{"formula": "BaPb₂F₆", "sg": "No. 71", "xc": "SevenNet-0 (machine-learned potential)", "isotropic shear modulus μ (Hill approximation) [GPa]": 21.66, "Hill Young's modulus E_H [GPa]": 57.89, "Poisson's ratio (Voigt–Reuss–Hill average)": 0.336, "longitudinal sound velocity v_l (polycrystalline) [km/s]": 3.665, "aggregate shear-wave velocity V_S [km/s]": 1.820, "θ_D from the mean sound velocity [K]": 228.8}
{"formula": "CsAu₂F₃", "sg": "No. 71", "xc": "PET-MAD-S 1.6 (machine-learned potential)", "softest optical mode frequency at q = 0 (negative if unstable) [cm^-1]": -58.45}
{"formula": "CuSn₄", "sg": "No. 68", "case": "+2% axial strain in the [010] direction", "xc": "DFT-r2SCAN", "remark": "without LO-TO splitting", "top zone-centre optical mode [cm^-1]": 151}
{"formula": "open-framework Si (Si24)", "sg": "No. 63", "case": "+0.8% axial strain in the [010] direction", "experiment": "unstrained Si (Fd-3m): highest zone-centre phonon = 520 cm⁻¹ (Raman scattering)", "xc": "DFT (LDA)", "remark": "without LO-TO splitting", "top zone-centre optical mode [cm^-1]": 528}
{"formula": "CaIn₂PbBr₆", "sg": "No. 146", "xc": "r2SCAN+SOC", "formation enthalpy [eV per atom]": -1.37}
{"formula": "NbTe", "sg": "No. 187", "xc": "vdW-DF-cx", "computed VBM–CBM gap [eV]": 0.00}
{"formula": "TaNiPtZn", "sg": "No. 22", "xc": "DFT-HSE06", "atomic volume [Å^3/atom]": 14.3}
{"formula": "Mo₃Rh₂Pt", "sg": "No. 187", "xc": "PBEsol+SOC", "computed VBM–CBM gap [eV]": 0.00}
{"formula": "TiSnS₄", "sg": "No. 82", "xc": "DFT-PBEsol", "atomic volume [Å^3/atom]": 25.3}
{"formula": "chalcopyrite ZnSnN₂", "xc": "DFT-PBEsol", "remark": "without LO-TO splitting", "top zone-centre optical mode [cm^-1]": 640}
{"formula": "Sc₂PtPd", "sg": "No. 123", "xc": "optB88-vdW", "atomic volume [Å^3/atom]": 18.0}
{"formula": "MgIn2TiO6", "sg": "R3", "xc": "DFT-PBEsol", "hole eff. mass (directional harmonic avg.) [m₀]": 2.303, "isotropic shear modulus μ (Hill approximation) [GPa]": 70.70, "Hill Young's modulus E_H [GPa]": 184.3, "elastic constant C11 [GPa]": 287.3, "elastic constant C12 [GPa]": 136.7}
{"formula": "Li2O", "sg": "P42/mnm", "experiment": "Li2O (Fm-3m): cohesive energy = 275.99 kcal/mol (single crystal, 0 K)", "xc": "AFQMC", "cohesive energy (E_coh) [eV per atom]": 3.960}
{"formula": "Sn₂PbSi₅", "sg": "No. 111", "case": "-2.25% axial strain in the [001] direction", "xc": "GFN1-xTB (tight binding)", "ΔE vs. the undeformed cell [meV/atom]": 2.039, "stress along the uniaxial loading direction (positive for tension) [GPa]": -1.041}
{"formula": "Y₂ScInN₄", "sg": "No. 65", "xc": "DFT-PBEsol", "bulk modulus B [GPa]": 177}
{"formula": "Ga₄SnSb₂Te", "sg": "No. 121", "case": "P = 8 GPa", "xc": "Hartree-Fock", "atomic volume [Å^3/atom]": 27.5}
{"formula": "NbMo₂", "sg": "No. 67", "xc": "DFT-PBEsol", "bulk modulus B [GPa]": 244}
{"formula": "Ga2AlNP2", "sg": "I-4m2", "xc": "DFT-r2SCAN", "atomic volume [Å^3/atom]": 17.0}
{"formula": "CuNiP", "sg": "F-43m", "xc": "PET-OMat-S (machine-learned potential)", "atomic volume [Å^3/atom]": 12.8}
{"formula": "Ni₃In₂Sn", "sg": "No. 191", "xc": "r2SCAN+rVV10", "formation enthalpy [eV per atom]": -0.23}
{"formula": "AuIn₂", "sg": "No. 140", "xc": "DFT-r2SCAN", "softest optical mode frequency at q = 0 (negative if unstable) [cm^-1]": 27.17}
{"formula": "MgPt₂In", "sg": "No. 25", "xc": "DFT-HSE06", "softest optical mode frequency at q = 0 (negative if unstable) [cm^-1]": 23.07}
{"formula": "CaYPS", "sg": "No. 160", "xc": "DFT-PBEsol", "average electron effective mass [m₀]": 0.27}
{"formula": "BaCa₃S₄", "sg": "No. 65", "case": "+4.5% shear, axes [001] and [100]", "xc": "DFT-r2SCAN", "remark": "without LO-TO splitting", "top zone-centre optical mode [cm^-1]": 286}
{"formula": "Ca₂AlNO₂", "sg": "No. 36", "xc": "DFT-PBEsol", "remark": "doubtful", "hole eff. mass (directional harmonic avg.) [m₀]": 4.823}
{"formula": "Nb₂Co", "sg": "No. 140", "case": "+3% isotropic strain within the (110) plane", "xc": "DFT-HSE06", "computed VBM–CBM gap [eV]": 0.00}
{"formula": "Ga4NP2Sb", "sg": "P3m1", "xc": "MACE-MPA-0 (machine-learned potential)", "formation enthalpy [eV per atom]": -0.13}
{"formula": "V₅Ag", "sg": "No. 65", "xc": "DFT-HSE06", "remark": "doubtful: it includes the strain energy of another functional's geometry", "formation enthalpy [eV per atom]": 0.16}
{"formula": "PdSe₆Br₂", "sg": "No. 2", "xc": "rVV10", "softest optical mode frequency at q = 0 (negative if unstable) [cm^-1]": 47.45}
{"formula": "Cu₄Al₃", "sg": "No. 71", "xc": "DFT-r2SCAN", "formation enthalpy [eV per atom]": -0.18}
{"formula": "Li₆AgAuO₂", "sg": "No. 187", "xc": "DFT-HSE06", "formation enthalpy [eV per atom]": -1.01}
{"formula": "NbPtAl₂", "sg": "No. 123", "xc": "DFT-PBEsol", "remark": "without LO-TO splitting", "top zone-centre optical mode [cm^-1]": 343}